Calculated properties

crystal  space group  system  theory  remark  result
Na4BaBi2  R-3m  -  PBEsol  -  volume 32.3 Å³ per atom
NaLiTeO4  I-4  +2.4% uniaxial strain along [110], other dimensions held  HSE06  -  mean distance to the nearest neighbour 1.920 Å; shortest distance from Te to its first shell of neighbours 1.812 Å; longest distance from Te to its first shell of neighbours 1.813 Å
Pb<sub>2</sub>HfSnO<sub>6</sub>  Imm2, No. 44  -  HSE06  -  calculated band gap 2.90 eV
half-Heusler YNiBi  -  under an applied pressure of 4 GPa  WC  -  calculated smallest direct gap 1.022 eV
BeAg2GeS4  No. 82  +1.12% shear strain between [110] and [001]  r²SCAN  -  static permittivity 9.1
SrSnSb<sub>2</sub>O<sub>8</sub>  C2/m, No. 12  -  r²SCAN  -  volume 15.2 Å³ per atom
Hf2ZnIn  P4/mmm  -  PBEsol  -  elastic constant C13 87.72 GPa; elastic constant C33 160.8 GPa; elastic constant C44 76.03 GPa; Drude plasma energy (mean over directions) 4.390 eV; Drude plasma energy (in the basal plane) 5.056 eV; resistivity times mean free path, ρλ (mean over directions) 11.72 10⁻¹⁶ Ω m²
antimony telluride  I4<sub>1</sub>md, No. 109  -  LDA  -  lowest optical phonon at the zone centre (negative if imaginary) -50.26 cm⁻¹
NaInS2  C2  -  PBEsol  -  mean electron mass 0.20 electron masses
Pb<sub>3</sub>HgS<sub>2</sub>Se<sub>2</sub>  R3m, No. 160  -  HISS  without LO-TO splitting  top optical phonon 238 cm⁻¹
Ga2Al2P3Sb  P3m1  -  PBEsol  -  shear modulus (Hill average) 38.04 GPa; Young's modulus (Hill average) 97.46 GPa; elastic constant C11 127.1 GPa; elastic constant C12 53.57 GPa; elastic constant C13 37.81 GPa; elastic constant C33 155.3 GPa
Rh4NiRuAl6  I4/mmm  -  PBEsol  -  density of states within about 0.4 eV of the Fermi level 0.312 states/eV per atom; shear modulus (Hill average) 105.9 GPa; Young's modulus (Hill average) 271.4 GPa; elastic constant C11 357.2 GPa; elastic constant C12 111.9 GPa; elastic constant C13 152.3 GPa
YNi<sub>4</sub>Ge  Cmmm, No. 65  -  MACE-MPA-0 (machine-learned potential)  -  volume 14.1 Å³ per atom
Hf<sub>2</sub>TiTe<sub>3</sub>H<sub>6</sub>  Cm, No. 8  -  vdW-DF-C09  -  volume 13.1 Å³ per atom
TiNiGa  I4mm, No. 107  -  r2SCAN+rVV10  -  resistivity times mean free path, ρλ (in the basal plane) 14.09 10⁻¹⁶ Ω m²; resistivity times mean free path, ρλ (along c) 8.862 10⁻¹⁶ Ω m²
HfSnPtS<sub>6</sub>  P3m1, No. 156  -  optB88-vdW  -  hole mass (harmonic mean over directions) 1.367 m_e
Rh<sub>8</sub>CoNi  P2/m, No. 10  -  AM05  doubtful: it includes the strain energy of another functional's geometry  energy of mixing from Rh4Co and Rh4Ni in the R-3m structure -0.029 meV/atom
ScPO4  P21/c  -  WC  -  mean electron mass 1.39 electron masses
Ca<sub>3</sub>In<sub>6</sub>BiSb<sub>2</sub>  C2/m, No. 12  -  PET-OMat-S (machine-learned potential)  -  shear modulus (Hill average) 13.65 GPa; Young's modulus (Hill average) 36.51 GPa; highest zone-centre vibration of the computed cell 169.9 cm⁻¹; energy of mixing from CaIn2Bi and CaIn2Sb in the P4/mmm structure -0.366 meV/atom; Poisson's ratio (Hill average) 0.337; longitudinal speed of sound in a polycrystal 2.989 km/s
NiGaSn  F-43m, No. 216  -  MS-B86bl  -  density of states within about 0.2 eV of the Fermi level 0.336 states/eV per atom; mean Fermi velocity 9.764 10⁵ m/s
HfNbFe  Imma, No. 74  cell parameters taken from TaNbFe  PET-OMat-S (machine-learned potential)  without LO-TO splitting  top optical phonon 358 cm⁻¹
Li<sub>2</sub>BaCaAs<sub>2</sub>  P-3m1, No. 164  -  PET-OMat-S (machine-learned potential)  -  volume 23.9 Å³ per atom
Cd<sub>2</sub>Sn<sub>2</sub>As<sub>2</sub>BiSb  C2, No. 5  -  LDA  without LO-TO splitting  top optical phonon 206 cm⁻¹
BaCoS<sub>2</sub>O<sub>8</sub>  C2/m, No. 12  -  r2SCAN+rVV10  doubtful  hole mass (harmonic mean over directions) 6.507 m_e